Computed values

Within transition-state theory on rev-vdW-DF2//r2SCAN+rVV10, HfCl4 adsorbed on a full inhibitor layer of (dimethylamino)trimethylsilane (bound by SiMe3(NMe2) + H* → SiC3H9* + C2H7N; 2.0 per nm²) on β-Si₃N₄(0001) surface with OH and NH densities of 6.0 and 6.0 nm⁻², respectively (1.50 nm² cell, gas at 10 Pa) (remark: not checked against measurements; the slab has a lower form; with estimated vibrations) is found to have a log10 θeq of the intact molecule at 250 °C, neglecting reactions of -11.1.
Within transition-state theory on optB88-vdW//r2SCAN+rVV10, 1-octanethiol adsorbed on amorphous SiO2 with 4.1 OH per nm² (2.90 nm² cell, gas at 10 Pa) (remark: not checked against measurements; one patch of a glass that a learned potential made; the slab has a lower form) is found to have a log10 θeq of the intact molecule at 250 °C, neglecting reactions of -2.5.